First-principles data

- Y2Ir2I (space group P-6m2): GGA-PBE formation energy -0.89 eV/atom
- ZrCuAu2 (space group Fm-3m): r²SCAN formation energy -0.39 eV/atom